Calculated properties

GeSi₆₄ in P-43m
functional: DFT-r2SCAN
remark: without LO-TO splitting
top optical phonon: 504 cm⁻¹

Ge₃O₄ in Pbam
functional: DFT-r2SCAN
remark: without LO-TO splitting
top optical phonon: 700 cm⁻¹

orthorhombic MnFeP in Pnma
functional: DFT-r2SCAN
remark: without LO-TO splitting
top optical phonon: 435 cm⁻¹

CuGe2P3 in Cc
functional: DFT-r2SCAN
remark: without LO-TO splitting
top optical phonon: 398 cm⁻¹

Mg2CrTaO6 in P21/m
functional: r²SCAN+U
remark: has imaginary modes; without LO-TO splitting
top optical phonon: 840 cm⁻¹

LaNiIn₄ in Cmcm
functional: DFT-r2SCAN
remark: without LO-TO splitting
top optical phonon: 216 cm⁻¹

K₆HgSe₄ in P6₃mc
functional: r²SCAN+rVV10
remark: without LO-TO splitting
top optical phonon: 169 cm⁻¹

K₂S in P6₃/mmc
functional: r²SCAN+rVV10
remark: has imaginary modes; without LO-TO splitting
top optical phonon: 217 cm⁻¹

hexagonal Pd2Ge in P-62m
functional: DFT-r2SCAN
remark: without LO-TO splitting
top optical phonon: 237 cm⁻¹

V₂OF₄ in C2/c
functional: r²SCAN+U
remark: without LO-TO splitting
top optical phonon: 612 cm⁻¹

orthorhombic perovskite LaYO₃
functional: DFT-r2SCAN
remark: without LO-TO splitting
top optical phonon: 608 cm⁻¹

SrPdPt2O6 in Cmmm
functional: DFT-r2SCAN
remark: without LO-TO splitting
top optical phonon: 674 cm⁻¹

BaMg2Ti2O7 in Imm2
functional: DFT-r2SCAN
remark: has imaginary modes; without LO-TO splitting
top optical phonon: 714 cm⁻¹

BaBiO₂F in P2₁/m
functional: DFT-r2SCAN
remark: without LO-TO splitting
top optical phonon: 608 cm⁻¹

Gd₃ONSe₂ in C2/m
functional: DFT-r2SCAN
remark: without LO-TO splitting
top optical phonon: 586 cm⁻¹

alpha-NaAlO₂ in R-3m
functional: DFT-r2SCAN
remark: without LO-TO splitting
top optical phonon: 682 cm⁻¹

LaGaOSe2 in Pca21
functional: DFT-r2SCAN
remark: without LO-TO splitting
top optical phonon: 488 cm⁻¹

Na₆CoS₄ in P6₃mc
functional: DFT-r2SCAN
remark: without LO-TO splitting
top optical phonon: 306 cm⁻¹

Mg₂AlSbO₆ in R3
functional: DFT-r2SCAN
remark: without LO-TO splitting
top optical phonon: 741 cm⁻¹

Sr₂Ti₄O₉F₂ in C2/m
functional: DFT-r2SCAN
remark: without LO-TO splitting
top optical phonon: 903 cm⁻¹

GaF₃ in Cmcm
functional: DFT-r2SCAN
remark: without LO-TO splitting
top optical phonon: 656 cm⁻¹

Ag₂GaBO₄ in I-4
functional: DFT-r2SCAN
remark: without LO-TO splitting
top optical phonon: 882 cm⁻¹

La₂TeS₂ in Immm
functional: r²SCAN+rVV10
remark: without LO-TO splitting
top optical phonon: 269 cm⁻¹

Ag₂SnF₈ in C2/m
functional: DFT-r2SCAN
remark: without LO-TO splitting
top optical phonon: 583 cm⁻¹